[DFT-LDA] PdNiGeSi(0 1 0) in P2_1/m, 6.9 Å slab: work function = 4.7 eV
[r2SCAN meta-GGA] half-Heusler LuNiSb(1 1 0) in F-43m, 8.7 Å slab: work function = 3.6 eV
[GGA-PBEsol] Ru(0 0 1) in Fm-3m, 15.1 Å slab: work function = 5.0 eV [lab value: Ru (P63/mmc): work function 5.44 eV (single crystal, (001) face)]
[r2SCAN meta-GGA] YSn3(1 1 1) in Pm-3m, 8.0 Å slab: work function = 4.0 eV